Calculated properties

[HSE06 ΔSCF on r2SCAN geometries] baddeleyite-type hafnia, Ba–N defect pair (Ba_Hf–N_O), charge -1, on the O site with 3 Hf at 2.04 to 2.14 Å, atom: Ba with 8 O at 2.38 to 3.33 Å and 1 N at 2.66 Å, part of the defect (remark: such values missed their lab check, which had only other elements): core-level Ba 3d binding-energy shift (relative to Ba on Hf's site at charge -2) = 1.29 eV